Crystal  Space group  System  Method  Remark  Result
RuAl  Pm-3m, No. 221  free-standing [110] nanowire (d = 0.49 nm), 6 atoms per unit cell, composition Al3Ru3  PBEsol on rescaled r2SCAN geometries  partly reconstructed from the ideal cut; functionals differ widely on its moments; its moments gain little, and may vanish with more k-points  DOS at E_F 1.14 states/(eV atom)
polar orthorhombic ZrO2 (space group Pca2_1) with 12.5% of the cations replaced by La and 12.5% by Nb  -  no applied stress, one SQS realization with cell contents Zr24La4Nb4O64  r2SCAN+rVV10  the polar phase is strongly distorted  average volume per cation 35.57 Å3; avg. polar displacement of anions vs. ideal fluorite lattice sites 0.162 Å
non-crystalline Al2O3 with 7.2 surface OH groups per square nanometer  -  reaction [C4H12NSi]* + Mo(PhEt)2 → [C4H12NSi]Mo(PhEt)* + PhEt (Mo(PhEt)2 = bis(ethylbenzene)molybdenum) at a full inhibitor layer of bis(dimethylamino)dimethylsilane (bound by SiMe2(NMe2)2 + H* → SiC4H12N* + C2H7N; 1.8 per nm²), less one molecule per cell,, simulation cell cross-section 1.11 nm²  optB88-vdW//r2SCAN+rVV10  not checked against measurements; from a constrained structure, not a true saddle; one patch of a glass that a learned potential made; the slab has a lower form  transition-state energy relative to the separated reactants 1.44 eV
OH⁻ formation from gaseous Ga(OH)2 by electron-induced ion-pair dissociation, leaving Ga(OH)⁺  -  -  r2SCAN-D4//ωB97X-D3(BJ)  not checked against measurements  thermodynamic energy threshold E_thr at 0 K 10.16 eV
Si27C18O45H54 supercell representing low-k OSG (SiCOH) with 2 terminal methyls per 3 Si  -  one CH4 molecule, transition-state geometry, bottleneck of one simulation cell, centered 1.98 Å from the nearest atom of the unperturbed host, shortest guest–host contact 2.02 Å (H···H)  r2SCAN+rVV10  the glass is a bond-switching model; one of the path's saddles is unconfirmed, so the barrier may be too low  molecular Bader charge 0.00 e; greatest distance between bonded atoms of the molecule 1.091 Å; greatest distance moved by any atom of the glass 0.99 Å; host strain energy 0.15 eV
the gas-phase protolysis Si(CH3)3(N(CH3)2) + CH3OH → Si(CH3)3(OCH3) + HN(CH3)2  -  -  CCSD(T)//ωB97X-D3(BJ)  -  reaction enthalpy ΔH_r (298 K) -49.4 kJ mol⁻¹
a-InGaZnO4 (cooling rate 3 K/ps)  -  Zn atom (bonded to 4 O; 3.85 Å from the defect) at interstitial H (charge +1; as a hydroxyl; nearest metals Zn at 2.4 Å, Zn at 2.5 Å, In at 2.7 Å, Ga at 2.7 Å and Zn at 2.8 Å)  LAK on r2SCAN geometries  such values missed their lab check; a learned potential made the glass; includes a lasting rearrangement of the glass  ⁶⁷Zn quadrupole coupling constant (C_Q) 14.4 MHz
the reaction CH3CH2C(O)CHCCHC* + O* → CH3CHC(O)CHCCHC* + OH* on Ru(0001)  -  -  rev-vdW-DF2  the barrier may be too low, as DFT didn't follow the whole path  C-H separation at the saddle point for the dissociating bond 1.61 Å; H-O bond length in the transition state (forming bond) 1.09 Å; imaginary frequency of the transition state (magnitude, rigid slab) 326 cm⁻¹; net atomic Bader charges summed over the adsorbate in the transition state -1.88 e; ZPE correction to the forward barrier -0.12 eV
individual Mg atom on a free-standing graphene membrane with one C vacancy, its 3 undercoordinated neighbours replaced by N  -  -  r2SCAN+rVV10  this method missed its lab check  maximum binding energy over all sites, relative to the free atom (positive = bound) 3.79 eV; E_TS (through-sheet penetration, free atom = 0) -1.73 eV; energy at the most stable site relative to bulk Mg -1.98 eV; transition-state energy for passing through the sheet, relative to bulk Mg 0.09 eV; energy at the most stable site relative to an adatom on the pristine sheet -3.65 eV; relative energy of the pass-through transition state (zero: adatom on pristine sheet) -1.59 eV
cyclo[C(CHCH2)CHCHCHCH]* → cyclo[C(CHCH)CHCHCHCH]* + H* on Rh(211)  -  -  optB88-vdW//rev-vdW-DF2  not checked against measurements  reaction energy with each species adsorbed separately 0.36 eV
LuPd2Si2  I4/mmm  -  LAK  not checked against measurements  resistivity–mean free path product for transport along a, constant-λ approximation 14.5 ×10⁻¹⁶ Ω m²; (ρ₀λ)_c, constant mean free path 7.51 ×10⁻¹⁶ Ω m²; directionally averaged resistivity–mean free path product, constant-λ approximation 11.1 ×10⁻¹⁶ Ω m²
H_i in the interfacial region of GeO2 on Ge(001)  -  depth 4.2 Å in Ge (interface 1), bonded to 2 Ge in charge state +1 and to 1 Ge in charge state -1  DFT-r2SCAN  one site in one model; shallow levels aren't counted; its rebonding leaves an atom further out short of a bond  energetically favored charge state with E_F at the VBM of germanium 1 e; stable defect charge at the n-type limit of the Ge gap (E_F = E_CBM) -1 e
gaseous Al3(C4H9O)3Cl6 (C4H9O has SMILES CCCC[O-])  -  from the crystal with space group P-1, 4 formula units per primitive cell, an ordered model of a disordered crystal  rev-vdW-DF2  -  molecular dipole moment 2.31 D; mean Al-Cl bond length 2.114 Å; mean Al-O bond length 1.830 Å
B20 CoSi  P213  Mn on Co's site  RPBE  not checked against measurements  Ω_rel 2.0 Å3; on-site magnetic moment of the solute 0.6 μB; defect-induced change in total magnetic moment 1.8 μB; rate of change of formation energy with (001) in-plane biaxial tensile strain -31 meV/%; dE_f/dε (uniaxial stress ∥ [100], tensile ε > 0) -11 meV/%
*CHNH2 → *NH2 + *CH on the Si-terminated (110) facet of Mo3Si  -  -  RPBE//rev-vdW-DF2  -  forward barrier E_a,fwd, referenced to the adsorbed reactant 0.90 eV
dangling bond on an N atom bonded to three Al, near the Al2O3–Al0.25Ga0.75N(0001) interface  -  1.1 Å into the Al0.25Ga0.75N from interface 2, the N face, (000-1), of Al0.25Ga0.75N against Al2O3, total charge 0, reaction: N• + H2 → N-H + H  DFT-r2SCAN  one path at one site in one model; the start was held apart, and is no minimum; the H2 is bound to the site; the released atom ends up bonded, not free; a doubtful saddle; no saddle lies above both ends; not checked against measurements  forward activation energy 0.00 eV
Cu  Fm-3m  interstitial Cl at the 1/2⟨110⟩ edge dislocation, Burgers vector 1/2⟨110⟩, line along ⟨112⟩, glide plane (111), one defect per 8.7 Å of line  DFT-PBEsol  the same calculation in r2SCAN missed its lab check  E_b to the dislocation, positive if attractive 1.95 eV
gaseous ZrF4(NMe3)  -  name: tetrafluoro(trimethylamine)zirconium  ωB97M-V//ωB97X-D3(BJ)  the ion is at best metastable  Zr-centred 4d character of the orbital holding the additional electron in the structurally relaxed anion 62 %; Zr-centred 5s character of the orbital holding the additional electron in the structurally relaxed anion 23 %; F-centred 2p character of the orbital holding the additional electron in the structurally relaxed anion 7 %; proportion of the added electron's orbital lying outside the occupied shells of the free atoms at the optimized anion geometry 6 %; rms radius of the added electron's orbital at the anion equilibrium geometry 1.9 Å
non-crystalline SiO2 with 4.1 surface OH groups per square nanometer  -  (1,3-cyclohexadiene)(p-cymene)ruthenium adsorbed, simulation cell cross-section 1.45 nm²  transition-state theory on optB88-vdW//r2SCAN+rVV10  not checked against measurements; one patch of a glass that a learned potential made; the slab has a lower form  molecular desorption activation energy from the local Arrhenius slope at 250 °C 1.43 eV; base-10 logarithm of the rate constant for desorption of the intact molecule in s⁻¹ at 150 °C 2.0; base-10 logarithm of the rate constant for desorption of the intact molecule in s⁻¹ at 250 °C 5.2; base-10 logarithm of the rate constant for desorption of the intact molecule in s⁻¹ at 350 °C 7.4; base-10 logarithm of the rate constant for desorption of the intact molecule in s⁻¹ at 450 °C 9.0
H-passivated Si(100)-2×1 with each dimer atom bonded to one H  -  reaction Si-H* + Ru(dmpd)2 → Si-Ru(dmpd)* + Hdmpd (with further changes of bonds; Ru(dmpd)2 = bis(2,4-dimethylpentadienyl)ruthenium), surface cell area 1.18 nm², p = 10 Pa  transition-state theory on HSE06-D3(BJ)//r2SCAN+rVV10  r2SCAN+rVV10 missed its lab check on sticking probabilities; a lower path may exist; crowded by its periodic images; other bonds change too; the saddle may be that of another motion; with estimated vibrations  log10 of the net turnover frequency in s⁻¹ at 150 °C, neglecting competing reactions -13.6; log10 of the net turnover frequency in s⁻¹ at 250 °C, neglecting competing reactions -11.7; log10 of the net turnover frequency in s⁻¹ at 350 °C, neglecting competing reactions -10.4; log10 of the net turnover frequency in s⁻¹ at 450 °C, neglecting competing reactions -9.4
C2/m β-Ga2O3 with 4.17% Ce-for-Ga substitution (1.6×10²¹ dopants per cm³)  -  periodic array of neutral dopants, site beside 6 O, at the undoped r2SCAN lattice, site symmetry m  DFT-r2SCAN  not checked against measurements  mean lattice strain Δa/a on cell relaxation 0.958 %; lattice strain along a if the cell were freed 0.947 %; lattice strain along b if the cell were freed 1.310 %; lattice strain normal to a and b if the cell were freed 0.617 %; linear lattice dilation per unit dopant density 6.04 Å3; theoretical strain-only band gap change ΔE_g on doping -0.228 eV
non-crystalline HfO2 with 6.7 surface OH groups per square nanometer  -  tetrakis(ethylmethylamido)hafnium adsorbed on a full inhibitor layer of butylphosphonic acid (bound by BuPO3H2 + OH* → PC4H10O3* + H2O; 3.3 per nm²), less one molecule per cell,, simulation cell cross-section 1.19 nm²  ωB97M-V//r2SCAN+rVV10  not checked against measurements; one patch of a glass that a learned potential made  molecular E_ads, negative for exothermic adsorption -1.43 eV
a shorted capacitor of wurtzite Al0.67Sc0.33N (0001) between N-ended WN(0001) electrodes  -  8 cation planes thick, ordered alloy with zigzag chains of the rarer cation, NiAs-type WN strained to fit the film, abrupt single-domain model  self-consistent HSE06 on r2SCAN+rVV10 geometries  the same calculation in HSE06 missed its lab check; an electrode reconstructed; a band edge is near the Fermi level in r2SCAN+rVV10, so carriers may spill into the film; a hybrid is unreliable in the metal  φ_Bn at the interface where P points from the electrode into the film 3.52 eV; electron barrier height for polarization directed toward the interface 3.83 eV; Φ_p (P pointing away from the interface) 0.74 eV; depth of the valence-band maximum below the electrode Fermi level (P toward the interface) 0.43 eV
NH2/NH-terminated amorphous Si3N4 (4.3 NH2/nm², 4.3 NH/nm²)  -  reaction N-H* + HfCp(NMe2)3 → N-Hf(C5H5)(NMe2)2* + HNMe2 (HfCp(NMe2)3 = (cyclopentadienyl)tris(dimethylamido)hafnium) at a full inhibitor layer of acetylacetone (enol) (bound by Hacac + NH2* → C5H7O2* + NH3; 3.4 per nm²), surface cell area 1.16 nm², p = 10 Pa  transition-state theory on optB88-vdW//r2SCAN+rVV10  not checked against measurements; from a constrained structure, not a true saddle; its edge-sharing tetrahedra may be unusually reactive; one patch of a glass that a learned potential made; the final products' energy is unknown; the slab has a lower form; with estimated vibrations  log10 of the net turnover frequency in s⁻¹ at 150 °C, neglecting competing reactions -87.8; log10 of the net turnover frequency in s⁻¹ at 250 °C, neglecting competing reactions -71.9; log10 of the net turnover frequency in s⁻¹ at 350 °C, neglecting competing reactions -61.0
amorphous In-Ga-Zn oxide (In:Ga:Zn = 4:1:1)  -  In atom (bonded to 6 O; 3.66 Å from the defect) at an O vacancy holding one H (charge -1; as H on metal; the missing O was bonded to 3 In and 1 Zn; nearest metals Zn at 1.6 Å, In at 2.1 Å, In at 2.2 Å, In at 3.6 Å and In at 3.7 Å)  LAK on r2SCAN geometries  such values missed their lab check, which had only other elements; a learned potential made the glass; it may ionize in a larger cell; metals trap two of the electrons, and in HSE06 such forms are almost never as stable as charge +1; includes a lasting rearrangement of the glass; the sign means little, as η is near 1  ¹¹⁵In C_Q -139 MHz
clean (110) surface of molybdenum  -  reaction SiMe3(NMe2) → SiC4H12N* + CH3* (SiMe3(NMe2) = (dimethylamino)trimethylsilane), surface cell area 1.12 nm², p = 10 Pa  transition-state theory on rev-vdW-DF2//r2SCAN+rVV10  this method missed its lab check on sticking probabilities; the product can fall back, so it assumes a further step that takes 1 s; with estimated vibrations  log10 of the net turnover frequency in s⁻¹ at 150 °C, neglecting competing reactions 3.9; log10 of the net turnover frequency in s⁻¹ at 250 °C, neglecting competing reactions 2.6; log10 of the net turnover frequency in s⁻¹ at 350 °C, neglecting competing reactions 0.7; log10 of the net turnover frequency in s⁻¹ at 450 °C, neglecting competing reactions -1.6
Ti2AlC  P63/mmc  Ag migration by the vacancy mechanism, on Al's site, paired with a vacancy of Al  RPBE on r2SCAN geometries  not checked against measurements  solute–vacancy binding enthalpy at 0 K (positive when the pair is bound) 0.14 eV
gaseous Nb(NtBu)  -  name: (tert-butylimido)niobium  PBE0-D3(BJ)//ωB97X-D3(BJ)  the doublet is spin-contaminated, so the true gap may differ much  electronic energy of the doublet relative to the quartet 0.41 eV
orthorhombic Hf0.5Zr0.5O2(100) on amorphous SiO2  -  Zr atom (bonded to 7 O at 2.00 to 2.33 Å; 3.0 Å from the defect's centre; 1.1 Å into the orthorhombic Hf0.5Zr0.5O2 from the interface) at interstitial H (charge +1; 1.4 Å into the amorphous SiO2 from the interface) in a stack  r2SCAN ΔSCF on HSE06 geometries  atoms' shifts narrowly missed their lab check; one small model of the interface; the alloy is an ordered stand-in  XPS binding-energy shift of Zr 3d from the same atom's defect-free value 0.57 eV
hybrid organosilica glass (SiCOH) with CH2 substituted for one in four bridging oxygens (simulation cell Si32C16O48H32)  -  one H2O molecule, min.-energy site, 1 cell, d(center–nearest atom) = 2.26 Å in pristine glass, min. contact d(H···O) = 1.95 Å  PBE0-D3(BJ) on r2SCAN+rVV10 geometries  not checked against measurements; the glass is a bond-switching model  E_sol (vs. free gas, < 0 if bound) -0.55 eV
gas-phase dissociative electron attachment e⁻ + AlMe3(OMe2) → AlMe3⁻ + Me2O  -  -  B2GP-PLYP-D3(BJ)//ωB97X-D3(BJ)  not checked against measurements  thermodynamic energy threshold E_thr at 0 K 0.96 eV
zinc-blende InP  -  point defect Ti(i)  DD-RSH-CAM  -  r_min(Ti–P), charge state q = +4 2.40 Å; r_min(Ti–P), charge state q = +3 2.46 Å; r_min(Ti–P), charge state q = +2 2.48 Å; r_min(Ti–In), charge state q = +1 2.77 Å